Simulation summary

Crystal  Method  Remark  Thermodynamic energy threshold E_thr at 0 K [eV]
the gas-phase dissociative ionization e⁻ + SnH2(C2H4) → SnH(C2H4) + H⁺ + 2 e⁻  CCSD(T)//ωB97X-D3(BJ)  not checked against measurements  16.22
the gas-phase dissociative ionization e⁻ + RuCl4 → RuCl3⁺ + Cl + 2 e⁻  r²SCAN-D4//ωB97X-D3(BJ)  not checked against measurements; a ground state's spin is unsure  11.86
gas-phase dissociative electron attachment e⁻ + Mo(NtBu)H → MoH⁻ + NtBu  PBE0-D3(BJ)//ωB97X-D3(BJ)  not checked against measurements; a ground state's spin is unsure  3.53
dissociative attachment process e + PbI4 → I⁻ + PbI3 in the gas phase  B2GP-PLYP-D3(BJ)//ωB97X-D3(BJ)  not checked against measurements  -1.33